PBEsol run on Ti3Pd2 (No. 123) finished: minimum optical phonon frequency ω_min at the Γ point (imaginary modes negative) = 53.63 cm⁻¹
r²SCAN run on Ti3TaIn2C2 (P3m1), (11-20) surface, 7.8 Å film finished: surface energy σ = 2.38 J m⁻²
WC run on CdHg3Te4 (I-42m) (remark: doubtful: it includes the strain energy of another functional's geometry) finished: E_form = -0.21 eV atom⁻¹
r²SCAN run on KYRuH6 (F-43m), Sr substituting for K, 1 in 8 finished: cell parameter a = 7.291 Å, mean dopant–neighbour distance over the 12 closest atoms = 2.548 Å, volumetric strain based on volume per atom = 0.206 %